Relaxed structures from a DFT study of these cases:
- a Si dangling bond (backed by two N and one O) with As in place of the Si near the interface of Si2N2O on Si(001)
- a Si dangling bond (backed by two N and one O) near the interface of Si2N2O on Si(001)

They can include metastable forms and reference structures, such as a clean host or a free molecule. Learned potentials proposed many of the starting structures, and made any amorphous part.

A periodic cell (AsH7N50O25Si160, charge -2, net moment 2 μB), relaxed in r2SCAN:
243
Lattice="11.5491 0 0 0 11.5491 0 -0.0578 0.2343 28.0609" pbc="T T T"
O 7.301 7.42 0.079
N 11.34 0.209 0.161
N 3.525 3.337 0.373
Si 9.518 3.915 0.72
Si 6.541 11.461 0.686
Si 1.396 0.342 0.889
Si 5.845 7.415 0.883
Si 1.403 7.815 0.851
Si 9.709 0.087 0.978
Si 5.131 3.66 0.964
Si 10.506 7.801 0.975
Si 2.107 4.052 1.14
Si 5.916 9.546 1.999
Si 1.9 9.821 2.041
Si 5.832 1.767 2.141
Si 9.664 5.865 2.085
Si 9.542 2.056 2.243
Si 9.751 9.656 2.237
Si 5.687 5.602 2.31
Si 1.978 6.025 2.329
Si 1.684 2.104 2.4
Si 3.909 9.741 3.356
Si 3.812 1.911 3.493
Si 7.725 5.764 3.511
Si 7.746 9.573 3.506
Si 7.649 1.972 3.601
Si 11.531 5.782 3.577
Si 0.088 9.744 3.605
Si 11.375 2.037 3.734
Si 3.854 5.91 3.703
Si 3.835 3.869 4.886
Si 7.718 3.896 4.941
Si 7.699 7.694 4.914
Si -0.001 7.763 4.912
Si 3.881 7.889 4.911
Si 7.695 11.537 4.881
Si 3.834 11.575 4.876
Si 11.515 0.069 5.005
Si 11.501 3.948 5.036
Si 5.764 11.6 6.244
Si 1.931 0.058 6.289
Si 1.935 3.884 6.284
Si 5.758 3.927 6.253
Si 9.619 7.747 6.295
Si 1.937 7.779 6.268
Si 5.781 7.795 6.298
Si 9.575 11.576 6.318
Si 9.583 3.917 6.358
Si 5.766 1.996 7.604
Si 1.94 5.825 7.612
Si 5.742 5.836 7.633
Si 1.924 1.98 7.653
Si 9.594 1.97 7.666
Si 9.596 5.838 7.687
Si 1.905 9.691 7.651
Si 5.768 9.717 7.656
Si 9.587 9.668 7.679
Si -0.013 1.984 9.003
Si 3.852 2.015 8.991
Si 7.663 2.001 9.009
Si 0.013 5.804 8.987
Si 3.825 5.815 9.012
Si 7.654 5.83 9.023
Si -0.013 9.688 9.02
Si 3.836 9.711 9.016
Si 7.665 9.717 9.046
Si 0.004 7.724 10.329
Si 3.825 7.753 10.331
Si 3.837 0.12 10.365
Si 7.661 0.113 10.404
Si -0.007 3.896 10.396
Si 3.815 3.9 10.414
Si 7.661 3.9 10.41
Si 7.644 7.762 10.356
Si -0.013 11.634 10.374
Si 9.609 7.732 11.639
Si 9.611 0.107 11.726
Si 1.917 0.167 11.726
Si 5.719 7.725 11.707
Si 1.917 7.762 11.696
Si 5.729 0.13 11.765
Si 1.892 3.899 11.809
Si 5.731 3.881 11.785
Si 9.609 3.893 11.758
Si 9.614 9.659 12.949
Si 1.901 9.747 12.956
Si 5.689 9.681 12.983
Si 5.739 5.815 13.112
Si 1.917 5.871 13.112
Si 9.568 5.86 13.056
Si 5.713 2.013 13.248
Si 9.649 1.986 13.175
Si 1.884 2.002 13.262
Si 7.656 9.554 14.211
Si 3.768 9.707 14.341
Si -0.01 9.832 14.279
Si 11.486 5.994 14.387
Si 7.723 1.948 14.527
Si 3.843 5.806 14.514
Si 7.668 5.781 14.469
Si 3.784 1.997 14.712
Si 11.506 2.047 14.692
Si 7.642 11.383 15.598
Si 3.761 7.813 15.718
Si 7.578 7.756 15.728
Si 11.509 8.002 15.662
Si -0.011 4.193 15.848
Si 7.807 3.895 15.903
Si 3.787 11.455 15.91
Si 11.42 11.503 15.937
Si 3.794 4.012 16.093
Si 9.535 8.233 16.899
Si 5.832 10.703 16.903
Si 1.834 7.881 17.076
Si 5.631 8.188 17.059
Si 5.884 3.677 17.227
Si 1.808 11.126 17.246
Si 9.349 11.131 17.167
Si 9.721 4.431 17.313
Si 1.782 4.661 17.323
O 9.281 1.01 18.021
N 1.665 6.319 18.025
N 1.881 9.464 17.969
N 9.072 9.6 18.046
N 6.077 2.203 18.267
H 10.056 3.367 18.285
O 5.295 7.27 18.421
O 1.47 3.534 18.497
Si 9.741 6.593 18.452
N 1.916 0.697 18.58
N 6.297 4.703 18.627
Si 6.144 0.506 18.735
N 8.229 7.167 19.079
Si 1.706 2.232 19.421
Si 5.482 5.987 19.42
Si 8.841 1.462 19.504
Si 6.632 3.275 19.509
Si 8.259 8.863 19.469
N 10.989 7.052 19.632
N 4.841 11.238 19.614
Si 3.297 0.368 19.691
Si 1.09 6.569 19.68
Si 1.628 9.468 19.673
N 7.483 0.488 19.889
H 7.885 6.687 19.906
O 6.775 9.398 19.929
N 3.353 2.073 19.96
N 8.232 3.024 19.974
N 4.09 5.146 19.994
O 0.046 9.665 20.014
N 2.079 7.923 20.321
O 10.115 1.18 20.465
N 2.487 10.661 20.569
Si 4.102 3.427 20.667
Si 10.803 8.413 20.701
O 5.695 3.132 20.844
N 1.322 5.328 20.782
O 6.244 6.502 20.819
Si 5.481 10.031 20.768
N 0.79 2.512 20.943
N 9.185 8.81 20.928
Si 2.983 5.489 21.245
N 4.686 8.612 21.447
Si 7.464 0.355 21.61
Si 10.837 2.081 21.615
Si 8.418 3.277 21.691
O 10.028 3.508 21.799
Si 1.325 3.923 21.799
Si 3.024 8.146 21.811
N 3.043 3.894 21.879
N 6.003 11.15 22.009
H 7.67 4.452 22.111
Si 5.872 7.464 22.109
O 11.46 8.182 22.162
Si 2.38 10.796 22.244
N 8.695 10.997 22.335
N 8.022 1.788 22.502
N 3.033 6.599 22.512
Si 8.64 9.312 22.474
N 7.132 8.487 22.745
O 3.591 11.703 22.725
O 1.06 11.504 22.796
N 2.445 9.274 22.921
N 10.737 1.445 23.244
Si 5.097 0.307 23.268
Si 9.124 0.725 23.421
N 5.14 2.034 23.381
H 6.03 2.514 23.413
N 0.801 4.29 23.442
N 5.37 6.373 23.438
H 6.754 8.81 23.639
Si 11.016 8.059 23.717
O 7.923 6.003 23.847
Si 0.819 1.106 23.908
N 10.48 6.476 23.903
N 9.672 9.123 23.898
N 2.192 2.161 23.977
Si 3.76 6.034 24.002
Si 3.871 2.647 24.312
Si 11.333 5.145 24.445
N 3.486 4.365 24.452
Si 6.502 5.949 24.598
Si 1.885 3.724 24.688
As 2.03 9.556 24.723
Si 9.184 5.911 24.816
N 0.733 8.201 24.831
N 5.348 11.344 24.861
N 8.51 11.565 24.907
N 9.905 4.352 25.036
O 6.519 4.462 25.247
Si 9.18 10.025 25.283
H 5.075 10.425 25.284
N 3.237 6.929 25.367
O 0.609 0.635 25.451
O 6.415 7.102 25.738
N 0.736 5.588 25.866
Si 1.564 7.094 25.851
N 4.139 2.127 25.972
Si 5.412 0.997 26.073
N 6.882 1.96 26.115
O 8.073 9.183 26.13
O 8.881 6.675 26.218
N 9.82 1.724 26.315
N 1.633 3.26 26.349
O 10.401 10.476 26.272
Si 8.264 0.982 26.37
O 4.443 9.306 26.398
Si 10.995 0.45 26.536
Si 9.794 3.421 26.454
Si 6.89 3.614 26.608
Si 7.656 7.695 26.59
Si 3.74 7.96 26.732
Si 2.952 2.455 27.152
Si 0.821 4.47 27.257
N 2.022 7.845 27.329
N 8.396 3.867 27.362
O 5.425 0.243 27.514
O 5.827 4.202 27.633
H 10.002 8.15 27.635
N 10.815 3.998 27.698
O 2.411 1.03 27.781
N 8.146 0.287 28.001
O 4.553 7.226 27.967

A periodic cell (AsH7N50O25Si160), relaxed in HSE06:
243
Lattice="11.5491 0 0 0 11.5491 0 -0.0578 0.2343 28.0609" pbc="T T T"
O 7.337 7.479 0.093
N 11.336 0.213 0.163
N 3.511 3.32 0.373
Si 9.509 3.907 0.726
Si 6.552 11.493 0.671
Si 1.388 0.321 0.895
Si 5.106 3.688 0.943
Si 5.876 7.628 0.858
Si 1.352 7.755 0.9
Si 9.713 0.096 0.978
Si 10.469 7.801 1.012
Si 2.086 4.013 1.144
Si 1.893 9.794 2.04
Si 5.824 1.802 2.123
Si 9.622 5.862 2.094
Si 5.963 9.645 2.09
Si 5.584 5.71 2.192
Si 9.539 2.056 2.252
Si 9.757 9.677 2.257
Si 1.676 2.077 2.412
Si 1.922 5.976 2.363
Si 3.898 9.754 3.374
Si 3.81 1.91 3.488
Si 7.641 5.81 3.453
Si 7.637 1.986 3.597
Si 11.477 5.77 3.601
Si 7.783 9.616 3.569
Si 0.093 9.742 3.619
Si 11.367 2.038 3.747
Si 3.824 5.928 3.693
Si 3.833 3.877 4.867
Si 7.674 3.935 4.901
Si 7.682 7.702 4.913
Si 11.533 7.76 4.918
Si 3.866 7.897 4.915
Si 3.827 11.588 4.886
Si 7.7 11.577 4.912
Si 11.514 0.07 5.015
Si 11.479 3.943 5.053
Si 5.743 3.934 6.249
Si 1.927 0.068 6.298
Si 5.757 0.058 6.255
Si 1.931 3.892 6.272
Si 9.544 3.934 6.34
Si 9.604 7.747 6.298
Si 1.924 7.784 6.272
Si 5.768 7.801 6.3
Si 9.579 11.591 6.336
Si 5.76 2.007 7.609
Si 1.94 5.825 7.611
Si 5.734 5.839 7.636
Si 1.922 1.994 7.653
Si 9.581 1.992 7.667
Si 9.586 5.839 7.692
Si 1.898 9.696 7.657
Si 5.762 9.722 7.664
Si 9.577 9.673 7.686
Si 3.847 2.022 8.994
Si 7.655 2.005 9.014
Si 11.529 1.999 8.996
Si 0.011 5.799 8.982
Si 3.823 5.816 9.014
Si 7.648 5.832 9.028
Si 3.829 9.714 9.02
Si 11.529 9.689 9.022
Si 7.657 9.72 9.055
Si 0.005 7.72 10.322
Si 3.824 7.754 10.331
Si -0.019 0.093 10.363
Si 3.836 0.125 10.366
Si 7.658 0.118 10.408
Si -0.006 3.898 10.398
Si 3.816 3.903 10.417
Si 7.66 3.901 10.413
Si 7.643 7.763 10.358
Si 9.613 7.727 11.634
Si 9.613 0.106 11.727
Si 1.911 0.164 11.722
Si 5.718 7.727 11.707
Si 1.917 7.757 11.694
Si 5.725 0.129 11.773
Si 1.893 3.897 11.816
Si 5.732 3.882 11.792
Si 9.611 3.892 11.763
Si 9.625 9.654 12.946
Si 1.906 9.742 12.951
Si 5.694 9.678 12.987
Si 5.743 5.818 13.112
Si 1.92 5.871 13.115
Si 9.573 5.86 13.057
Si 9.655 1.981 13.178
Si 1.887 1.995 13.261
Si 5.717 2.011 13.255
Si 7.667 9.547 14.203
Si 3.771 9.697 14.338
Si 0 9.826 14.277
Si 11.49 5.994 14.388
Si 7.73 1.943 14.526
Si 3.849 5.802 14.509
Si 7.672 5.782 14.464
Si 3.786 1.984 14.708
Si 11.514 2.038 14.692
Si 7.656 11.37 15.593
Si 3.77 7.805 15.72
Si 7.595 7.755 15.728
Si -0.025 8 15.667
Si -0.003 4.192 15.847
Si 7.812 3.897 15.898
Si 3.794 11.438 15.909
Si 11.436 11.49 15.941
Si 3.804 4.003 16.084
Si 9.549 8.23 16.906
Si 5.844 10.689 16.897
Si 1.848 7.866 17.086
Si 5.648 8.175 17.056
Si 5.894 3.667 17.231
Si 9.363 11.121 17.166
Si 9.726 4.431 17.308
Si 1.795 4.647 17.327
Si 1.827 11.101 17.261
O 9.296 1.002 18.01
N 1.686 6.306 18.031
N 1.901 9.443 17.983
N 9.097 9.594 18.047
N 6.09 2.193 18.263
H 10.044 3.36 18.273
O 5.322 7.256 18.418
O 1.489 3.503 18.483
Si 9.765 6.589 18.456
N 1.942 0.666 18.597
N 6.303 4.687 18.628
Si 6.16 0.496 18.728
N 8.258 7.161 19.085
Si 1.731 2.211 19.417
Si 5.498 5.977 19.422
Si 8.854 1.457 19.49
Si 6.643 3.259 19.508
Si 8.294 8.855 19.471
N 11.018 7.041 19.636
N 4.862 11.22 19.607
Si 3.321 0.351 19.701
Si 1.115 6.555 19.686
Si 1.657 9.449 19.688
N 7.501 0.479 19.876
H 7.902 6.683 19.906
O 6.811 9.391 19.931
N 3.373 2.059 19.959
N 8.245 3.014 19.968
N 4.108 5.137 20.002
O 0.082 9.65 20.037
N 2.104 7.908 20.35
O 10.125 1.17 20.451
N 2.524 10.633 20.593
Si 4.119 3.42 20.661
Si 10.839 8.395 20.71
O 5.709 3.119 20.843
N 1.344 5.31 20.785
O 6.258 6.487 20.826
Si 5.512 10.019 20.757
N 0.812 2.487 20.934
N 9.224 8.796 20.932
Si 2.999 5.479 21.249
N 4.716 8.605 21.451
Si 7.5 0.338 21.592
Si 10.852 2.066 21.595
Si 8.439 3.258 21.681
O 10.048 3.489 21.788
Si 1.348 3.895 21.787
Si 3.061 8.139 21.834
N 3.063 3.882 21.881
N 6.031 11.146 21.992
H 7.697 4.43 22.126
Si 5.897 7.457 22.107
O 11.499 8.164 22.178
Si 2.434 10.789 22.261
N 8.716 10.977 22.339
N 8.048 1.766 22.489
N 3.056 6.586 22.524
Si 8.677 9.294 22.473
O 3.621 0.192 22.706
N 7.162 8.478 22.739
O 1.102 11.444 22.853
N 2.556 9.28 22.999
Si 5.135 0.34 23.22
N 10.762 1.417 23.218
Si 9.146 0.713 23.407
N 5.165 2.049 23.398
H 6.041 2.55 23.425
N 0.799 4.246 23.428
N 5.381 6.389 23.466
H 6.779 8.822 23.618
Si 11.064 8.045 23.731
Si 0.826 1.099 23.902
O 7.941 6.043 23.87
N 10.512 6.474 23.944
N 9.722 9.117 23.905
N 2.198 2.146 23.977
Si 3.775 5.99 23.999
Si 3.866 2.623 24.312
Si 11.309 5.081 24.412
N 3.487 4.333 24.455
Si 6.522 5.974 24.618
Si 1.882 3.707 24.695
As 1.984 9.652 24.731
Si 9.196 5.92 24.836
N 0.831 8.168 24.84
N 5.4 11.365 24.814
N 8.533 11.569 24.906
N 9.874 4.34 25.029
H 5.185 10.427 25.121
O 6.547 4.486 25.26
Si 9.208 10.032 25.275
O 0.593 0.659 25.449
N 3.219 6.813 25.409
N 0.726 5.482 25.833
O 6.435 7.132 25.763
O 3.436 9.363 25.801
Si 1.527 6.967 25.85
N 4.135 2.085 25.977
Si 5.428 0.986 26.065
N 6.879 1.958 26.138
O 8.092 9.187 26.112
O 8.902 6.672 26.246
N 9.815 1.73 26.322
O 10.419 10.479 26.273
Si 8.271 0.981 26.37
N 1.636 3.212 26.353
Si 10.991 0.462 26.537
Si 9.774 3.423 26.457
Si 6.887 3.619 26.612
Si 7.697 7.706 26.602
Si 3.525 7.971 26.65
Si 2.95 2.421 27.158
Si 0.811 4.404 27.258
N 8.385 3.866 27.377
N 1.959 7.67 27.376
O 5.464 11.675 27.457
O 5.806 4.212 27.613
N 10.797 3.992 27.698
O 4.685 8.01 27.742
H 10.001 8.167 27.662
O 2.422 0.999 27.803
N 8.152 0.293 28.004

A periodic cell (AsH7N50O25Si160, charge -1, net moment 1 μB), relaxed in HSE06:
243
Lattice="11.5491 0 0 0 11.5491 0 -0.0578 0.2343 28.0609" pbc="T T T"
O 7.294 7.437 0.074
N 11.341 0.206 0.159
N 3.53 3.33 0.39
Si 9.53 3.915 0.723
Si 6.549 11.475 0.683
Si 1.392 0.343 0.886
Si 5.842 7.431 0.874
Si 1.402 7.81 0.85
Si 9.714 0.092 0.97
Si 5.13 3.658 0.98
Si 10.503 7.802 0.995
Si 2.11 4.048 1.14
Si 5.922 9.557 2.002
Si 1.896 9.82 2.042
Si 9.663 5.863 2.1
Si 5.837 1.768 2.158
Si 9.547 2.056 2.248
Si 9.754 9.666 2.243
Si 5.678 5.618 2.309
Si 1.975 6.022 2.332
Si 1.684 2.103 2.402
Si 3.907 9.745 3.358
Si 3.811 1.907 3.497
Si 7.718 5.766 3.517
Si 7.747 9.578 3.513
Si 7.655 1.976 3.611
Si 11.531 5.781 3.585
Si 0.089 9.747 3.61
Si 11.377 2.041 3.742
Si 3.85 5.915 3.706
Si 3.837 3.87 4.881
Si 7.718 3.901 4.946
Si 7.698 7.697 4.915
Si -0.003 7.764 4.912
Si 3.876 7.894 4.912
Si 7.698 11.541 4.886
Si 3.831 11.575 4.88
Si 11.516 0.07 5.009
Si 11.502 3.95 5.044
Si 5.763 0.052 6.245
Si 1.93 0.058 6.293
Si 1.939 3.882 6.282
Si 5.756 3.928 6.252
Si 9.618 7.748 6.297
Si 1.934 7.782 6.269
Si 5.778 7.798 6.296
Si 9.577 11.577 6.322
Si 9.583 3.921 6.363
Si 5.765 1.999 7.606
Si 1.942 5.824 7.611
Si 5.74 5.837 7.635
Si 1.924 1.982 7.654
Si 9.593 1.972 7.669
Si 9.595 5.84 7.693
Si 1.901 9.691 7.657
Si 5.767 9.72 7.66
Si 9.586 9.67 7.687
Si -0.014 1.984 9.002
Si 3.85 2.016 8.991
Si 7.661 2.003 9.01
Si 0.016 5.8 8.985
Si 3.825 5.816 9.012
Si 7.652 5.833 9.026
Si -0.015 9.687 9.025
Si 3.833 9.713 9.017
Si 7.661 9.72 9.051
Si 0.005 7.72 10.326
Si 3.824 7.755 10.329
Si -0.016 0.086 10.372
Si 3.836 0.123 10.365
Si 7.659 0.117 10.405
Si -0.008 3.893 10.394
Si 3.814 3.902 10.412
Si 7.659 3.9 10.409
Si 7.642 7.764 10.356
Si 9.609 7.73 11.635
Si 9.61 0.106 11.727
Si 1.913 0.164 11.726
Si 5.717 7.73 11.706
Si 1.917 7.76 11.695
Si 5.724 0.131 11.77
Si 1.89 3.897 11.812
Si 5.729 3.884 11.787
Si 9.608 3.893 11.759
Si 9.617 9.657 12.947
Si 1.901 9.743 12.955
Si 5.688 9.682 12.985
Si 5.735 5.82 13.109
Si 1.914 5.872 13.114
Si 9.565 5.861 13.054
Si 9.648 1.984 13.175
Si 1.882 1.998 13.261
Si 5.71 2.014 13.251
Si 7.658 9.554 14.203
Si 3.766 9.704 14.339
Si -0.009 9.832 14.276
Si 11.482 5.998 14.385
Si 7.721 1.948 14.523
Si 3.841 5.806 14.509
Si 7.663 5.785 14.46
Si 3.78 1.991 14.708
Si 11.505 2.045 14.688
Si 7.641 11.379 15.594
Si 3.755 7.812 15.718
Si 7.578 7.76 15.722
Si 11.507 8.006 15.664
Si -0.017 4.197 15.845
Si 7.797 3.9 15.895
Si 3.784 11.445 15.91
Si 11.42 11.499 15.938
Si 3.792 4.009 16.085
Si 9.529 8.238 16.899
Si 5.832 10.697 16.903
Si 1.829 7.877 17.082
Si 5.632 8.181 17.053
Si 5.881 3.671 17.233
Si 9.345 11.131 17.167
Si 9.708 4.438 17.303
Si 1.777 4.655 17.325
Si 1.809 11.118 17.256
O 9.278 1.003 18.022
N 1.662 6.313 18.018
N 1.879 9.458 17.969
N 9.073 9.602 18.035
N 6.077 2.199 18.26
H 10.026 3.367 18.266
Si 9.741 6.599 18.449
O 5.302 7.254 18.403
O 1.47 3.516 18.481
N 1.924 0.69 18.583
N 6.293 4.693 18.624
Si 6.144 0.504 18.738
N 8.232 7.175 19.07
Si 1.709 2.227 19.425
Si 5.48 5.98 19.417
Si 8.838 1.458 19.506
Si 6.631 3.265 19.508
Si 8.262 8.869 19.464
N 10.992 7.047 19.622
N 4.844 11.235 19.609
Si 3.301 0.363 19.694
Si 1.092 6.564 19.679
Si 1.633 9.461 19.677
N 7.478 0.49 19.888
H 7.871 6.698 19.89
O 6.779 9.406 19.918
N 3.353 2.069 19.959
N 8.233 3.02 19.966
N 4.09 5.137 19.988
O 0.055 9.653 20.016
N 2.084 7.913 20.314
O 10.114 1.18 20.46
N 2.498 10.652 20.571
Si 4.102 3.425 20.663
Si 10.805 8.405 20.696
O 5.693 3.126 20.838
N 1.329 5.322 20.777
O 6.238 6.501 20.81
Si 5.489 10.033 20.769
N 0.791 2.511 20.938
N 9.191 8.817 20.917
Si 2.987 5.487 21.24
N 4.691 8.614 21.443
Si 7.465 0.355 21.61
Si 10.837 2.077 21.61
Si 8.423 3.27 21.684
O 10.03 3.502 21.789
Si 1.329 3.918 21.801
Si 3.03 8.146 21.803
N 3.047 3.893 21.876
N 6.003 11.153 22.009
H 7.675 4.445 22.106
Si 5.871 7.461 22.104
O 11.446 8.157 22.157
Si 2.385 10.79 22.247
N 8.692 10.995 22.335
N 8.029 1.783 22.495
N 3.051 6.599 22.502
Si 8.642 9.31 22.466
N 7.135 8.482 22.73
O 3.597 11.684 22.744
O 1.073 11.51 22.795
N 2.434 9.263 22.914
N 10.742 1.439 23.235
Si 5.101 0.305 23.277
Si 9.131 0.724 23.413
N 5.139 2.03 23.389
H 6.026 2.512 23.406
N 0.799 4.29 23.441
N 5.375 6.378 23.441
H 6.759 8.805 23.622
Si 11.009 8.05 23.714
Si 0.823 1.11 23.903
O 7.924 5.992 23.856
N 10.473 6.472 23.918
N 9.673 9.124 23.89
N 2.19 2.171 23.979
Si 3.764 6.036 23.998
Si 3.867 2.649 24.313
N 3.486 4.368 24.447
Si 11.331 5.14 24.446
Si 6.504 5.961 24.607
Si 1.887 3.736 24.691
As 2.016 9.54 24.711
Si 9.18 5.905 24.829
N 0.731 8.19 24.822
N 5.361 11.349 24.871
N 8.524 11.574 24.907
N 9.909 4.353 25.05
O 6.519 4.488 25.283
Si 9.188 10.031 25.275
H 5.07 10.439 25.299
O 0.608 0.637 25.444
N 3.234 6.933 25.364
O 6.42 7.13 25.729
Si 1.564 7.087 25.843
N 0.753 5.571 25.857
N 4.142 2.133 25.974
Si 5.421 1.011 26.071
N 6.893 1.971 26.119
O 8.092 9.187 26.131
O 8.873 6.673 26.227
N 9.826 1.727 26.325
O 10.405 10.479 26.268
Si 8.272 0.988 26.369
N 1.644 3.26 26.353
O 4.408 9.323 26.39
Si 10.997 0.45 26.53
Si 9.803 3.422 26.464
Si 6.901 3.62 26.623
Si 7.66 7.707 26.586
Si 3.727 7.973 26.725
Si 2.957 2.456 27.156
Si 0.829 4.466 27.252
N 2.01 7.837 27.327
N 8.409 3.866 27.377
O 5.434 0.265 27.517
N 10.826 4 27.706
O 5.849 4.187 27.667
H 9.996 8.137 27.657
O 2.412 1.036 27.792
N 8.15 0.296 28.006
O 4.546 7.256 27.968

A periodic cell (AsH7N50O25Si160, charge -2), relaxed in HSE06:
243
Lattice="11.5491 0 0 0 11.5491 0 -0.0578 0.2343 28.0609" pbc="T T T"
O 7.332 7.48 0.091
N 11.333 0.216 0.161
N 3.506 3.315 0.357
Si 9.506 3.909 0.739
Si 6.555 11.495 0.689
Si 1.386 0.315 0.902
Si 5.099 3.679 0.95
Si 5.873 7.628 0.872
Si 1.344 7.753 0.904
Si 9.709 0.096 0.989
Si 10.471 7.8 1.014
Si 2.092 4.011 1.152
Si 1.888 9.791 2.041
Si 5.818 1.799 2.127
Si 9.625 5.863 2.092
Si 5.954 9.649 2.092
Si 5.588 5.701 2.19
Si 9.54 2.059 2.253
Si 9.75 9.674 2.261
Si 1.677 2.074 2.413
Si 1.92 5.978 2.363
Si 7.641 5.814 3.443
Si 3.896 9.754 3.369
Si 3.808 1.919 3.492
Si 7.635 1.989 3.594
Si 11.475 5.777 3.599
Si 7.777 9.621 3.568
Si 0.089 9.739 3.622
Si 11.367 2.033 3.743
Si 3.825 5.929 3.692
Si 3.827 3.881 4.878
Si 7.67 3.94 4.901
Si 7.678 7.704 4.918
Si 11.531 7.76 4.929
Si 3.868 7.9 4.919
Si 3.826 11.588 4.888
Si 7.696 11.58 4.915
Si 11.513 0.07 5.019
Si 11.479 3.943 5.049
Si 1.926 0.071 6.302
Si 5.754 0.062 6.259
Si 1.925 3.899 6.281
Si 5.742 3.937 6.254
Si 9.543 3.936 6.339
Si 1.925 7.786 6.276
Si 5.767 7.803 6.306
Si 9.599 7.753 6.301
Si 9.576 11.595 6.338
Si 5.756 2.008 7.609
Si 1.931 5.833 7.616
Si 5.734 5.843 7.635
Si 1.918 1.997 7.656
Si 9.581 1.995 7.666
Si 9.583 5.844 7.686
Si 1.9 9.699 7.653
Si 5.758 9.723 7.662
Si 9.573 9.674 7.679
Si 3.846 2.026 8.997
Si 7.654 2.006 9.015
Si 11.527 2.004 9.003
Si 0.002 5.81 8.988
Si 3.818 5.819 9.016
Si 7.646 5.831 9.026
Si 3.828 9.718 9.021
Si 11.527 9.695 9.018
Si 7.657 9.72 9.05
Si -0.001 7.732 10.33
Si 3.822 7.758 10.334
Si -0.018 0.095 10.37
Si 3.833 0.126 10.368
Si 7.657 0.116 10.408
Si -0.009 3.906 10.403
Si 3.811 3.906 10.422
Si 7.658 3.904 10.418
Si 7.642 7.764 10.359
Si 9.608 7.732 11.641
Si 9.61 0.109 11.726
Si 1.912 0.172 11.723
Si 5.717 7.727 11.706
Si 1.914 7.763 11.695
Si 5.726 0.133 11.766
Si 1.89 3.903 11.813
Si 5.729 3.882 11.789
Si 9.608 3.894 11.762
Si 1.905 9.749 12.952
Si 5.692 9.681 12.983
Si 9.618 9.66 12.951
Si 5.741 5.818 13.111
Si 1.92 5.874 13.113
Si 9.573 5.861 13.059
Si 5.714 2.012 13.25
Si 9.653 1.985 13.177
Si 1.884 2.002 13.262
Si 7.661 9.553 14.211
Si 3.772 9.7 14.342
Si -0.002 9.827 14.28
Si 11.493 5.992 14.393
Si 7.726 1.948 14.529
Si 3.848 5.805 14.514
Si 7.671 5.785 14.468
Si 3.786 1.99 14.713
Si 11.511 2.04 14.699
Si 7.65 11.38 15.598
Si 3.771 7.808 15.723
Si 7.59 7.757 15.73
Si -0.027 7.998 15.667
Si 7.812 3.9 15.899
Si 0 4.186 15.851
Si 3.792 11.446 15.911
Si 11.434 11.491 15.943
Si 3.803 4.006 16.084
Si 9.548 8.234 16.903
Si 5.839 10.689 16.896
Si 1.847 7.868 17.082
Si 5.646 8.181 17.058
Si 5.892 3.666 17.224
Si 9.36 11.123 17.161
Si 9.726 4.437 17.303
Si 1.798 4.65 17.32
Si 1.825 11.103 17.256
O 9.294 1.002 18.017
N 1.686 6.308 18.039
N 1.901 9.446 17.991
N 9.093 9.597 18.055
N 6.087 2.192 18.27
H 10.037 3.378 18.287
O 5.322 7.259 18.427
O 1.499 3.512 18.493
Si 9.763 6.594 18.452
N 1.939 0.666 18.605
N 6.3 4.686 18.633
Si 6.156 0.494 18.726
N 8.257 7.163 19.094
Si 1.732 2.213 19.415
Si 5.499 5.977 19.421
Si 8.848 1.456 19.491
Si 6.638 3.259 19.509
Si 8.293 8.857 19.471
N 11.017 7.044 19.642
N 4.86 11.221 19.617
Si 3.318 0.351 19.703
Si 1.113 6.556 19.684
Si 1.657 9.449 19.689
N 7.497 0.479 19.882
H 7.908 6.683 19.916
O 6.811 9.392 19.947
N 3.371 2.058 19.969
N 8.239 3.012 19.974
N 4.107 5.138 20.007
O 0.084 9.653 20.049
N 2.103 7.909 20.357
O 10.118 1.172 20.458
N 2.524 10.633 20.599
Si 4.117 3.421 20.663
Si 10.839 8.395 20.713
O 5.707 3.122 20.849
N 1.34 5.314 20.79
O 6.255 6.486 20.831
Si 5.51 10.022 20.761
N 0.808 2.49 20.935
N 9.224 8.797 20.936
Si 2.996 5.48 21.249
N 4.714 8.607 21.459
Si 7.496 0.339 21.595
Si 10.849 2.069 21.597
Si 8.432 3.256 21.683
O 10.041 3.491 21.792
Si 1.345 3.897 21.789
Si 3.058 8.139 21.836
N 3.06 3.884 21.883
N 6.029 11.146 22
H 7.693 4.428 22.13
Si 5.895 7.457 22.11
O 11.497 8.163 22.183
Si 2.43 10.787 22.265
N 8.713 10.978 22.341
N 8.043 1.766 22.495
N 3.057 6.586 22.526
Si 8.677 9.295 22.474
N 7.163 8.475 22.744
O 3.617 11.733 22.723
O 1.098 11.446 22.855
N 2.549 9.277 23.002
Si 5.133 0.339 23.228
N 10.758 1.418 23.218
Si 9.142 0.714 23.412
N 5.156 2.049 23.396
H 6.032 2.55 23.432
N 0.795 4.247 23.427
N 5.38 6.387 23.467
H 6.789 8.807 23.631
Si 11.062 8.045 23.735
Si 0.821 1.1 23.904
O 7.94 6.039 23.868
N 10.509 6.475 23.946
N 9.721 9.119 23.907
N 2.19 2.15 23.974
Si 3.774 5.988 24.001
Si 3.857 2.619 24.317
Si 11.307 5.081 24.414
N 3.483 4.332 24.456
Si 6.521 5.973 24.62
Si 1.874 3.713 24.703
As 1.982 9.648 24.737
Si 9.194 5.918 24.838
N 0.83 8.163 24.843
N 5.404 11.365 24.82
N 8.529 11.568 24.906
N 9.872 4.341 25.027
H 5.183 10.429 25.128
O 6.543 4.487 25.26
Si 9.206 10.034 25.277
O 0.589 0.655 25.447
N 3.222 6.814 25.407
N 0.737 5.471 25.826
O 6.437 7.136 25.758
O 3.437 9.36 25.799
Si 1.531 6.962 25.854
N 4.127 2.076 25.974
Si 5.428 0.986 26.074
N 6.878 1.96 26.128
O 8.088 9.186 26.105
O 8.899 6.673 26.244
N 9.813 1.732 26.31
O 10.42 10.48 26.267
Si 8.269 0.983 26.375
N 1.626 3.203 26.351
Si 10.988 0.466 26.543
Si 9.77 3.425 26.46
Si 6.885 3.618 26.617
Si 7.696 7.708 26.607
Si 3.526 7.97 26.655
Si 2.942 2.413 27.161
Si 0.812 4.398 27.269
N 8.382 3.867 27.373
N 1.962 7.668 27.374
O 5.47 11.68 27.462
O 5.794 4.198 27.609
N 10.792 3.997 27.694
O 4.694 8.011 27.735
H 9.989 8.177 27.668
O 2.412 0.989 27.794
N 8.154 0.295 27.998
